Computed values

bare Co(0001) surface, surface Co atom (bonded to H and 9 Co; level with the adsorbate-free surface's top heavy atom; one of 2 alike) beside the adsorbed product of the step OH* → O* + H* (earlier: OH is adsorbed alone), coverage 1.19 per nm²
functional: PBEsol ΔSCF on r2SCAN+rVV10 geometries
remark: the product may have lower forms; about the mean of a spin-split line
ΔBE(Co 2p3/2) vs. the substrate peak: -0.20 eV